Computed values

| formula | system | theory | remark | Ru–N distance between the reacting atoms in the transition state [Å] | Ru–C distance between the reacting atoms in the transition state [Å] |
|---|---|---|---|---|---|
| clean Ru(0001) | reaction [C6H5FN]* + Ru(tmm)(CO)3 → [C6H5FN]Ru(tmm)(CO)2* + CO (Ru(tmm)(CO)3 = tricarbonyl(trimethylenemethane)ruthenium) at a full inhibitor layer of FC6H4NH2 (bound by FC6H4NH2 → C6H5NF* + ½ H2; 2.5 per nm²), 1.57 nm² surface unit cell | r2SCAN+rVV10 | an unconfirmed saddle | 2.85 | 2.67 |
| bare (100) face of TiN | reaction [C2H6N]* + RuCpEt(CO)2 → [C2H6N]Ru(C5H5)Et(CO)* + CO (RuCpEt(CO)2 = dicarbonyl(cyclopentadienyl)(ethyl)ruthenium) at a full inhibitor layer of bis(dimethylamino)dimethylsilane (bound by SiMe2(NMe2)2 → SiC4H12N* + C2H6N*; 1.1 per nm²), less one molecule per cell,, 1.78 nm² surface unit cell | r2SCAN+rVV10 | an unconfirmed saddle | 2.60 | 2.69 |
| bare noncrystalline Al2O3 | reaction [C6H6N]* + Ru(tmm)(CO)3 → [C6H6N]Ru(tmm)(CO)2* + CO (Ru(tmm)(CO)3 = tricarbonyl(trimethylenemethane)ruthenium) at a full inhibitor layer of aniline (bound by aniline → C6H6N* + H*; 2.7 per nm²), 1.11 nm² surface unit cell | r2SCAN+rVV10 | an unconfirmed saddle; one patch of a glass that a learned potential made | 2.89 | 2.78 |
| a-Si3N4 with 4.3 NH2/nm² and 4.3 NH/nm² | reaction Ru(tmm)(CO)3 → Ru(tmm)(CO)2* + CO (Ru(tmm)(CO)3 = tricarbonyl(trimethylenemethane)ruthenium) at a full inhibitor layer of 1,2-ethanedithiol (bound by ethanedithiol + NH2* → C2H5S2* + NH3; 3.4 per nm²), 1.16 nm² surface unit cell | r2SCAN+rVV10 | one patch of a glass that a learned potential made; the reference layer relaxed to a lower form; the slab has a lower form | 3.23 | 2.97 |
| clean Cu(111) | reaction [C3H3N2]* + Ru(tmm)(CO)3 → [C3H3N2]Ru(tmm)(CO)2* + CO (Ru(tmm)(CO)3 = tricarbonyl(trimethylenemethane)ruthenium) at a full inhibitor layer of imidazole (bound by imidazole → C3H3N2* + ½ H2; 6.1 per nm²), less one molecule per cell,, 1.48 nm² surface unit cell | r2SCAN+rVV10 | a spectator ligand has slipped on or left its metal; an unconfirmed saddle | 2.17 | 2.80 |